Simulation summary

crystal; case; method; remark; infrared intensity per cell of a single line as high as the gain peak [km/mol]
a-InGaZnO₄ terminated by OH at an areal density of 6.9 nm⁻²; gain peak (mostly the O-H stretch of hydrogen-bonded OH bonded to two Zn) in the infrared difference spectrum (after less before, reacting groups only, field normal to the surface, 20 cm-1 line width) of the step O-H* + Si(OEt)4 → O-Si(OEt)3* + EtOH, A_cell = 1.2 nm²; r2SCAN+rVV10; "not checked against measurements; one small patch, and a learned potential made the glass; the product may have lower forms"; 100
hydroxylated monoclinic HfO2(-111), with 2.3 terminal OH and 2.3 bridging OH per nm²; gain peak (mostly the bend of OH bonded to two Hf) in the infrared difference spectrum (after less before, reacting groups only, field normal to the surface, 20 cm-1 line width) of the step O-H* + O-Hf(OH)3* → (O)2Hf(OH)2* + H2O (earlier: HfCl4 binds at O-H and loses Cl as HCl, then H2O replaces the grafted group's Cl with OH, releasing HCl (three times)), 1.3 nm² cell; r2SCAN+rVV10; "not checked against measurements; the product may have lower forms"; 1.2
H-terminated Si(100)-(2×1) (one H per dimer atom); "gain peak (mostly the C-C stretch of CH bonded to two C and Ru; the higher in wavenumber of 2 such) in the infrared difference spectrum (after less before, reacting groups only, field normal to the surface, 20 cm-1 line width) of the step Si-H* + RuCp2 → Si-Ru(C5H5)* + CpH, A_cell = 1.2 nm²"; r2SCAN+rVV10; "not checked against measurements; the product may have lower forms"; 1.2
bare Mo(110); gain peak (mostly the antisymmetric C-H stretch of CH2 bonded to C and Zn) in the infrared difference spectrum (after less before, reacting groups only, field normal to the surface, 20 cm-1 line width) of the step ZnEt2 → ZnEt* + Et*, 1.1 nm² cell; r2SCAN+rVV10; "not checked against measurements; the product may have lower forms"; 11
H-terminated Ge(100)-(2×1) (one H per dimer atom); gain peak (mostly the umbrella of CH3 bonded to N) in the infrared difference spectrum (after less before, reacting groups only, field normal to the surface, 20 cm-1 line width) of the step Ge-H* + Hf(NMe2)4 → Ge-Hf(NMe2)3* + HNMe2, A_cell = 1.3 nm²; r2SCAN+rVV10; "not checked against measurements; the product may have lower forms"; 14
hydroxylated (-111)-oriented monoclinic ZrO₂ surface with 4.5 × 10¹⁴ bridging OH/cm²; gain peak (mostly the O-H stretch of weakly hydrogen-bonded OH bonded to Zr) in the infrared difference spectrum (after less before, reacting groups only, field normal to the surface, 20 cm-1 line width) of the step O-HfCl3* + H2O → O-HfCl2(OH)* + HCl (earlier: HfCl4 binds at O-H and loses Cl as HCl), A_cell = 1.3 nm²; r2SCAN+rVV10; "not checked against measurements; the product may have lower forms"; 17
bare GaN(10-10); "gain peak (mostly the antisymmetric C-H stretch of CH3 bonded to N; the higher in wavenumber of 2 such) in the infrared difference spectrum (after less before, reacting groups only, field normal to the surface, 20 cm-1 line width) of the step SiMe3(NMe2) → SiMe3* + NMe2*, 1.0 nm² cell"; r2SCAN+rVV10; "not checked against measurements; the product may have lower forms"; 39
α-cristobalite SiO2(101) with 4.9 single silanols per nm²; gain peak (mostly the symmetric C-H stretch of CH3 bonded to N) in the infrared difference spectrum (after less before, reacting groups only, field normal to the surface, 20 cm-1 line width) of the step Zn-O-H* + Hf(NMe2)4 → Zn-O-Hf(NMe2)3* + HNMe2 (earlier: ZnMe2 binds at O-H and loses Me as CH4, then H2O replaces the grafted group's Me with OH, releasing CH4), 1.6 nm² cell; r2SCAN+rVV10; "not checked against measurements; the product may have lower forms"; 120
Ru(0001) (clean); gain peak (mostly the umbrella of CH3 bonded to C) in the infrared difference spectrum (after less before, reacting groups only, field normal to the surface, 20 cm-1 line width) of the step AlMe2(OiPr) → AlMe(OiPr)* + Me*, A_cell = 1.0 nm²; r2SCAN+rVV10; "not checked against measurements; the product may have lower forms"; 7.1
hydroxylated α-Al₂O₃(1-102) with terminal and bridging OH densities of 4.1 and 4.1 nm⁻²; gain peak (mostly the antisymmetric deformation of CH3 bonded to Si) in the infrared difference spectrum (after less before, reacting groups only, field normal to the surface, 20 cm-1 line width) of the step O-H* + SiMe3(NMe2) → O-SiMe3* + HNMe2, A_cell = 1.2 nm²; r2SCAN+rVV10; "not checked against measurements; the product may have lower forms"; 5.1
4H-SiC(0001) surface with each topmost Si atom terminated by one H; "gain peak (mostly the antisymmetric deformation of CH3 bonded to N; the lower in wavenumber of 2 such) in the infrared difference spectrum (after less before, reacting groups only, field normal to the surface, 20 cm-1 line width) of the step Si-H* + Hf(NMe2)4 → Si-Hf(NMe2)3* + HNMe2, A_cell = 1.0 nm²"; r2SCAN+rVV10; "not checked against measurements; the product may have lower forms"; 18
W(110) (clean); gain peak (mostly the umbrella of CH3 bonded to Si and W) in the infrared difference spectrum (after less before, reacting groups only, field normal to the surface, 20 cm-1 line width) of the step SiMe3(NMe2) → SiMe3* + NMe2*, A_cell = 1.1 nm²; r2SCAN+rVV10; "not checked against measurements; the product may have lower forms"; 2.1